DFT results

| Crystal | Symmetry | Case | Method | Density of states within about 0.2 eV of the Fermi level [states/eV per atom] |
|---|---|---|---|---|
| Pt3Cu4Al | R3m | - | r²SCAN+D3(BJ) | 0.461 |
| SrCuAs | P-6m2 | (11-20) surface, 6.2 Å film | DFT-PBEsol | 0.138 |